## FeB-type TiSi in Pnma, (100) surface, d<sub>slab</sub> = 9.7 Å
DFT (PBEsol) results
surface energy σ: 2.6 J/m²

## hcp Cu, (0001) surface, d<sub>slab</sub> = 10.3 Å
DFT (PBE) results
remark: doubtful: it includes the strain energy of another functional's geometry
surface energy σ: 1.3 J/m²
observed: Cu (fcc, Fm-3m): mean surface energy 1.7 J/m²

## Ni3S2 in R32, (10-11) surface, 4.1 Å film
DFT (r2SCAN) results
remark: doubtful: it includes the strain energy of another functional's geometry
surface energy σ: 0.9 J/m²

## RuCoAl<sub>2</sub> in P4/mmm, (110) surface, d<sub>slab</sub> = 8.2 Å
DFT (LDA) results
remark: doubtful: it includes the strain energy of another functional's geometry
surface energy σ: 2.6 J/m²

## ScTaGa<sub>2</sub>As<sub>2</sub> in F222, (110) surface, d<sub>slab</sub> = 4.4 Å
DFT (PBEsol) results
surface energy σ: 1.0 J/m²

## Cu<sub>2</sub>InGaO<sub>4</sub> in P-3m1, (11-20) surface, d<sub>slab</sub> = 4.7 Å
MACE-MPA-0 (machine-learned potential) results
surface energy σ: 0.8 J/m²

## LaPd2Ge2 in I4/mmm, (100) surface, 8.8 Å film
PET-MAD-S 1.6 (machine-learned potential) results
surface energy σ: 1.2 J/m²

## SrTaNO<sub>2</sub> in Pmc2<sub>1</sub>, (010) surface, d<sub>slab</sub> = 11.5 Å
DFT (r2SCAN) results
remark: doubtful: it includes the strain energy of another functional's geometry
surface energy σ: 1.9 J/m²